Calculated properties

[r2SCAN+rVV10] freestanding (1̄11)-oriented monoclinic HfO₂ (P21/c) thin film with a thickness of 2 cation layers, bare (remark: not checked against measurements): surface stress along the cell's 6.69 Å edge (positive if tensile) = 3.86 N/m, surface stress perpendicular to the cell's 6.69 Å edge (positive if tensile) = 2.61 N/m, magnitude of the shear surface stress along the cell's 6.69 Å edge = 0.05 N/m